First-principles data

At the DFT (r2SCAN) level, Li2WO3(TeO3) in P21/c shows a rms displacement at 298 K (Li, a) of 0.121 Å, a rms displacement at 298 K (Li, b) of 0.128 Å, a rms displacement at 298 K (Li, c) of 0.123 Å, a rms displacement at 298 K (W, a) of 0.071 Å, a rms displacement at 298 K (W, b) of 0.079 Å and a rms displacement at 298 K (W, c) of 0.079 Å.

According to DFT (r2SCAN), KC3O5N4H in P-1 has a rms displacement at 298 K (H, a) of 0.240 Å, a rms displacement at 298 K (H, b) of 0.223 Å and a rms displacement at 298 K (H, c) of 0.271 Å.

According to r²SCAN+U, MgNi2O4 in I41/a has a rms displacement at 298 K (Mg, c) of 0.071 Å, a rms displacement at 298 K (Mg, perpendicular to c) of 0.072 Å, a rms displacement at 298 K (Ni, c) of 0.057 Å, a rms displacement at 298 K (Ni, perpendicular to c) of 0.059 Å, a rms displacement at 298 K (O, c) of 0.071 Å and a rms displacement at 298 K (O, perpendicular to c) of 0.073 Å.

According to DFT (r2SCAN), ScGaTeO6 in P-31c has a rms displacement at 298 K (Sc, c) of 0.061 Å, a rms displacement at 298 K (Sc, perpendicular to c) of 0.066 Å, a rms displacement at 298 K (Ga, c) of 0.076 Å, a rms displacement at 298 K (Ga, perpendicular to c) of 0.056 Å, a rms displacement at 298 K (Te, c) of 0.056 Å and a rms displacement at 298 K (Te, perpendicular to c) of 0.049 Å.

At the r²SCAN+rVV10 level, Rb2MoO2S2 in C2/c shows a rms displacement at 298 K (O, a) of 0.165 Å, a rms displacement at 298 K (O, b) of 0.155 Å, a rms displacement at 298 K (O, c) of 0.157 Å, a rms displacement at 298 K (S, a) of 0.176 Å, a rms displacement at 298 K (S, b) of 0.144 Å and a rms displacement at 298 K (S, c) of 0.142 Å.

According to r²SCAN+U, cordylite-(Ce) NaBaCe2(CO3)4F has a rms displacement at 298 K (C, c) of 0.093 Å, a rms displacement at 298 K (C, perpendicular to c) of 0.084 Å, a rms displacement at 298 K (O, c) of 0.127 Å, a rms displacement at 298 K (O, perpendicular to c) of 0.107 Å, a rms displacement at 298 K (F, c) of 0.087 Å and a rms displacement at 298 K (F, perpendicular to c) of 0.246 Å.

At the DFT (r2SCAN) level, SrIn2SnO6 (strontium indium tin oxide) in R-3 shows a rms displacement at 298 K (O, c) of 0.087 Å and a rms displacement at 298 K (O, perpendicular to c) of 0.075 Å.

According to DFT (r2SCAN), RbNa2AuO2 (rubidium sodium gold oxide) in Pnnm has a rms displacement at 298 K (Rb, a) of 0.130 Å, a rms displacement at 298 K (Rb, b) of 0.198 Å, a rms displacement at 298 K (Rb, c) of 0.123 Å, a rms displacement at 298 K (Na, a) of 0.142 Å, a rms displacement at 298 K (Na, b) of 0.146 Å and a rms displacement at 298 K (Na, c) of 0.123 Å.

At the r²SCAN+rVV10 level, orthorhombic SiS2 in Ibam shows a rms displacement at 298 K (Si, a) of 0.169 Å, a rms displacement at 298 K (Si, b) of 0.164 Å, a rms displacement at 298 K (Si, c) of 0.102 Å, a rms displacement at 298 K (S, a) of 0.185 Å, a rms displacement at 298 K (S, b) of 0.182 Å and a rms displacement at 298 K (S, c) of 0.125 Å.

At the DFT (r2SCAN) level, YAgCr2O8 (yttrium silver chromium oxide) in I-4 shows a rms displacement at 298 K (O, c) of 0.102 Å and a rms displacement at 298 K (O, perpendicular to c) of 0.097 Å.

According to DFT (r2SCAN), Sr7H12Cl2 in P-6 has a rms displacement at 298 K (Sr, c) of 0.093 Å, a rms displacement at 298 K (Sr, perpendicular to c) of 0.095 Å, a rms displacement at 298 K (H, c) of 0.162 Å, a rms displacement at 298 K (H, perpendicular to c) of 0.161 Å, a rms displacement at 298 K (Cl, c) of 0.106 Å and a rms displacement at 298 K (Cl, perpendicular to c) of 0.115 Å.

At the DFT (r2SCAN) level, CuBSeS in I212121 shows a rms displacement at 298 K (Se, a) of 0.071 Å, a rms displacement at 298 K (Se, b) of 0.070 Å, a rms displacement at 298 K (Se, c) of 0.074 Å, a rms displacement at 298 K (S, a) of 0.071 Å, a rms displacement at 298 K (S, b) of 0.073 Å and a rms displacement at 298 K (S, c) of 0.075 Å.